Crystal & Symmetry & System & Functional & Remark & Result & expt. \\
\hline
epsilon-In₂S₃ & - & (101̄1) facet, slab thickness = 5.5 Å & HSE06@PBE & - & IP 6.8 eV & - \\
monoclinic Pb₃Sn₂S₅ & C2/m & - & DFT (PBE) & - & minimum interatomic distance 2.921 angstrom & - \\
tetragonal Pb₃SnSeTe₃ & P4/mmm & Bi_Pb (next to 1 Se and 5 Te), 1 out of 12 & DFT (PBEsol) & doubtful: it includes the strain energy of another functional's geometry & ΔE_sub 0.6 eV & - \\
trigonal ordered InP₀.₅Sb₀.₅ & P3m1 & - & DFT (PBEsol) & - & DOS within ~0.2 eV of EF 0.057 states/eV per atom; shear modulus (VRH average) 23.06 GPa; Young's modulus E in the Hill approximation 60.14 GPa; elastic stiffness constant C11 82.52 GPa; elastic stiffness constant C12 38.55 GPa; elastic stiffness constant C13 28.81 GPa & - \\
rocksalt AlN & - & (001) facet, slab thickness = 8.1 Å & DFT-LDA & - & surface energy σ 1.7 J/m² & - \\
rocksalt PbSe & Fm3̄m & (001) facet, slab thickness = 9.1 Å & DFT (PBE) & - & electron affinity (EA) 3.5 eV & PbSe (Fm-3m): electron affinity = 4.2 eV \\
monoclinic Pb₂Si₃CGe₄ & Cm & - & DFT (PBE) & - & average nearest-neighbor distance for lead atoms 2.873 angstrom & - \\
cubic NiAsSe & P2₁3 & N_Se, 1 out of 8 & MACE-MPA-0 (machine-learned potential) & - & ΔE_sub 3.0 eV & - \\